NiAl5 (#140)
functional: r2SCAN
nearest neighbours (Ni–Al): 2.44 Å

Ba6AsS3Br2 (#12)
functional: r²SCAN+rVV10
nearest neighbours (Ba–S): 3.14 Å
nearest neighbours (Ba–As): 3.23 Å
nearest neighbours (Ba–Br): 3.37 Å